## RbIBr (space group C2/m)
GGA-PBEsol results
mean high-frequency relative permittivity: 3.610
long-wavelength index of refraction (isotropic average): 1.900

## B4PAsSb2 (space group I-42m), +3% biaxial strain in the (001) plane
HSE06 hybrid DFT results
theoretical direct gap Eg,dir: 1.149 eV

## NbRuIrCo (space group Pmmm, No. 47), at 6 GPa
DFT-LDA results
DOS near EF (about ±0.2 eV): 0.807 states/eV per atom
⟨vF⟩: 4.337 10⁵ m/s

## BaMgB2O5 (space group C2, No. 5)
SCAN+rVV10 results
volume: 12.8 Å3/atom